Computed values

DFT (r2SCAN) run on Ir3Rh3W2 [P-6m2, #187] finished: nearest neighbours (Rh–Ir) = 2.70 Å, nearest neighbours (W–Ir) = 2.70 Å, nearest neighbours (W–Rh) = 2.70 Å
DFT (r2SCAN) run on Ag3Se2 [C2/m, #12] finished: nearest neighbours (Ag–Se) = 2.65 Å
DFT (r2SCAN) run on Ga2LaRh3 [P6/mmm, #191] finished: nearest neighbours (Rh–Ga) = 2.50 Å, nearest neighbours (La–Ga) = 3.26 Å
DFT (r2SCAN) run on Cu2LaMgSi2 [P-3m1, #164] finished: nearest neighbours (Cu–Si) = 2.41 Å, nearest neighbours (Mg–Cu) = 2.69 Å, nearest neighbours (La–Si) = 3.14 Å
DFT (r2SCAN) run on Ti2RhPt [P4/mmm] finished: nearest neighbours (Ti–Pt) = 2.73 Å, nearest neighbours (Ti–Rh) = 2.73 Å
DFT (r2SCAN) run on Cu2La2Pd [C2/m, #12] finished: nearest neighbours (Cu–Cu) = 2.42 Å, nearest neighbours (Pd–Cu) = 2.57 Å, nearest neighbours (La–Pd) = 3.02 Å
r2SCAN+rVV10 run on CaPb4Te5 [I4/mmm, #139] finished: nearest neighbours (Ca–Te) = 3.19 Å, nearest neighbours (Pb–Te) = 3.23 Å
r2SCAN+rVV10 run on Rb2CeSc2S6 [C2/m] finished: nearest neighbours (Sc–S) = 2.61 Å, nearest neighbours (Ce–S) = 2.71 Å, nearest neighbours (Rb–S) = 3.27 Å